When a Co_Si center in 3C-silicon carbide (No. 216) (defect charge of +1) is calculated with PBEsol (remark: from a small supercell, whose images affect the defect strongly), the isotropic on-site force constant of Co is 20.6 eV/Å². We ran PBEsol on a Co_Al center in sapphire (alumina) (charge-neutral) and found that its on-site force constant of Co along the softest direction is 30.4 eV/Å², its middle eigenvalue of the on-site force-constant matrix of Co is 32.0 eV/Å² and its on-site IFC of Co (stiffest axis) is 32.0 eV/Å².